First-principles data

At the PBEsol ΔSCF on r2SCAN+rVV10 geometries level, an O atom (in C2H3O2; bonded to C, and to Zn of the surface; one of 2 alike) of reacted acetic acid (split into C2H3O2 (on Zn) and H (on O)) on pristine wurtzite ZnO(10-10) (θ = 0.75 nm⁻²) (remark: other products may be lower) shows a core-level O 1s binding energy (from the vacuum level of the adsorbate-free surface, calibrated to one measured line) of 537.05 eV and a core-level O 1s binding-energy shift (relative to the substrate's own line) of 1.43 eV. According to RPBE ΔSCF on r2SCAN+rVV10 geometries, a surface O atom (bonded to 3 Ru, and to Hf of the adsorbate; 0.1 Å above the adsorbate-free surface's top heavy atom) beside intact adsorbed Hf(OtBu)4 on Ru(0001)-(2×2) with 0.25 ML of O in hcp sites (θ = 0.57 nm⁻²) (remark: its lab check passed, but had no case like this; a bond of the surface opens) has a core-level O 1s binding energy (from the Fermi level, calibrated to one measured line) of 530.61 eV. At the r2SCAN ΔSCF on r2SCAN+rVV10 geometries level, a surface O atom (bonded to Ti, and to Mg of the adsorbate; 0.3 Å below the adsorbate-free surface's top heavy atom) beside the adsorbed product of the step O-H* + MgCp2 → O-Mg(C5H5)* + CpH on hydroxylated anatase TiO2(001) at a terminal OH coverage of 4.7 nm⁻² (θ = 0.78 nm⁻²) (remark: its lab check passed, but had no case like this; the real surface's full reconstruction is left out; the product may have lower forms) shows a core-level O 1s binding energy (from the vacuum level of the adsorbate-free surface, calibrated to one measured line) of 535.10 eV, a core-level O 1s binding-energy shift (relative to the substrate's own line) of -0.55 eV, an initial-state part of the O 1s shift (relative to the substrate's own line) of -1.01 eV and a final-state (screening) part of the O 1s shift (relative to the substrate's own line) of 0.46 eV. According to r2SCAN ΔSCF on r2SCAN+rVV10 geometries, an O atom (bonded to C, and to Ga of the surface) of intact adsorbed CoCp(CO)2 on pristine GaN(10-10) (θ = 1.01 nm⁻²) (remark: its lab check passed, but had no case like this) has a core-level O 1s binding energy (from the vacuum level of the adsorbate-free surface, calibrated to one measured line) of 536.79 eV. At the r2SCAN ΔSCF on r2SCAN+rVV10 geometries level, an O atom (in C9H21O3Ti; bonded to C and Ti) of the adsorbed product of the step O-H* + Ti(OiPr)4 → O-Ti(OiPr)3* + iPrOH on chlorinated α-Al2O3(0001) (5.1 terminal Cl/nm², 5.1 bridging OH/nm²) (θ = 0.73 nm⁻²) (remark: its lab check passed, but had no case like this; the product may have lower forms) shows a core-level O 1s binding energy (from the vacuum level of the adsorbate-free surface, calibrated to one measured line) of 538.51 eV, a core-level O 1s binding-energy shift (relative to the substrate's own line) of 0.38 eV, an initial-state part of the O 1s shift (relative to the substrate's own line) of 1.42 eV and a final-state (screening) part of the O 1s shift (relative to the substrate's own line) of -1.04 eV. At the r2SCAN ΔSCF on r2SCAN+rVV10 geometries level, a surface O atom (bonded to H and Al, and to Si of the adsorbate; donating an H bond to O; level with the adsorbate-free surface's top heavy atom) beside intact adsorbed SiH2Cl2 on (10-10)-oriented AlN whose outermost Al atoms each carry one OH and whose outermost N atoms each carry one H (θ = 1.08 nm⁻²) (remark: its lab check passed, but had no case like this; the surface is metastable, as it has a lower form) shows a core-level O 1s binding energy (from the vacuum level of the adsorbate-free surface, calibrated to one measured line) of 537.71 eV. At the HSE06 ΔSCF on r2SCAN+rVV10 geometries level, a surface O atom (bonded to 3 Hf, and to Hf of the adsorbate; 1.5 Å below the adsorbate-free surface's top heavy atom) beside reacted Hf(NMe2)4 (split into C6H19HfN3 (with H from the slab, on Hf and O) and C2H7N (with H from the slab, with no bond to the surface)) on hydroxylated m-HfO2(-111) with 2.3 terminal OH, 2.3 bridging OH and 2.3 H2O per nm² (θ = 0.76 nm⁻²) (remark: its lab check passed, but had no case like this; other products may be lower) shows a core-level O 1s binding energy (from the vacuum level of the adsorbate-free surface, calibrated to one measured line) of 534.75 eV and a core-level O 1s binding-energy shift (relative to the substrate's own line) of 0.03 eV. According to PBEsol ΔSCF on r2SCAN+rVV10 geometries, a surface O atom (bonded to 3 Zr, and to Al of the adsorbate; 0.8 Å below the adsorbate-free surface's top heavy atom) beside intact adsorbed AlCl3 on OH-terminated m-ZrO2(-111) (4.5 bridging OH nm⁻²) (θ = 0.75 nm⁻²) (remark: its lab check passed, but had no case like this; a bond of the surface opens) has a core-level O 1s binding energy (from the vacuum level of the adsorbate-free surface, calibrated to one measured line) of 534.98 eV and a core-level O 1s binding-energy shift (relative to the substrate's own line) of 0.15 eV.